First-principles data

1. CrB-type niobium monoboride (space group Cmcm): r²SCAN + Boltzmann transport (remark: this method missed its lab check) phonon-limited resistivity at 295 K (along a) 12.4 μΩ cm, phonon-limited resistivity at 295 K (along b) 8.71 μΩ cm, phonon-limited resistivity at 295 K (along c) 8.17 μΩ cm, phonon-limited resistivity at 295 K (averaged over directions) 9.44 μΩ cm